According to GGA-PBEsol, LaAg2Si2 (I4/mmm) has a magnetization M of 0.0 μB/atom.

At the r2SCANh level, MgMoN2 (P63/mmc) shows a magnetization M of 0.0 μB/atom.

At the r²SCAN level, monoclinic Cu2S3Sn shows a magnetization M of 0.0 μB/atom.

According to r²SCAN, Cs2B12H12 (Fm-3) has a magnetization M of 0.0 μB/atom.